At the r2SCAN+SOC level, a neutral Si vacancy (next to 3 Ge, 3 Mo, 2 Si and 2 W) in WMoGe2Si2 (Amm2) (36-atom cell) shows a N(E) within ~0.4 eV of EF of 0.307 states/eV per atom.
At the r2SCAN meta-GGA level, a neutral Sr interstitial in Ba2SrSi6 (P-1) (36-atom cell) shows a N(E) within ~0.4 eV of EF of 0.331 states/eV per atom.
According to RPBE, phosphorus at the sulfur position (next to 6 Mo) in hexagonal TiMoCS (P-6m2) (doped with 25% phosphorus) has a N(E) within ~0.4 eV of EF of 0.498 states/eV per atom.
According to PBE+D3(BJ), NaLiBa5CaN2 (Amm2) has a N(E) within ~0.4 eV of EF of 0.753 states/eV per atom.
At the DFT (PBEsol) level, orthorhombic MgSnCdZnO4 (Pmmm) shows a N(E) within ~0.4 eV of EF of 0.122 states/eV per atom, a Voigt–Reuss–Hill shear modulus of 52.51 GPa, a Hill Young's modulus EH of 140.1 GPa and a maximum zone-centre phonon frequency ω_max of the modelled cell of 397.7 cm-1.
According to revPBE, titanium at the molybdenum position in rhombohedral Ta2W2Mo (R3m) (1 in every 7 substituted) has a N(E) within ~0.4 eV of EF of 0.589 states/eV per atom.
At the DFT (PBE) level, manganese at the osmium position in orthorhombic osmium diboride (Pmmn) (1 in every 8 substituted) shows a N(E) within ~0.4 eV of EF of 0.232 states/eV per atom.
According to r2SCAN+SOC, chlorine at the carbon position in rhombohedral Zr2CN (R-3m) (1 in every 8 substituted) has a N(E) within ~0.4 eV of EF of 0.259 states/eV per atom.
At the DFT (PBEsol) level, orthorhombic HfNbV2O8 (Pmmm) shows a N(E) within ~0.4 eV of EF of 0.519 states/eV per atom, a spin polarization near the Fermi level of 88.96 % and a largest local magnetic moment (spin contribution) of 1.352 μ_B.
At the DFT-LDA level, lead at the bismuth position (8-fold site) in orthorhombic NaScBi2Sb2 (Amm2) (doped with 25% lead) shows a N(E) within ~0.4 eV of EF of 0.394 states/eV per atom.
According to DFT (PBE), aluminum at the silicon position in orthorhombic HfMoSi (Pnma) (doped with 12.5% aluminum) has a N(E) within ~0.4 eV of EF of 0.382 states/eV per atom.
According to LAK, NbWAl6 (P4/mmm) has a N(E) within ~0.4 eV of EF of 0.385 states/eV per atom.
According to revPBE, chlorine at the oxygen position in rhombohedral InCu3O2 (R-3m) (1 in every 8 substituted) has a N(E) within ~0.4 eV of EF of 0.183 states/eV per atom.
At the DFT-LDA level, hexagonal CaCu5 (P6/mmm) shows a N(E) within ~0.4 eV of EF of 0.404 states/eV per atom.
At the DFT (PBE) level, pyrite copper disulphide shows a N(E) within ~0.4 eV of EF of 0.492 states/eV per atom.
At the r2SCAN meta-GGA level, hexagonal LaPt5 (P6/mmm) shows a N(E) within ~0.4 eV of EF of 0.612 states/eV per atom.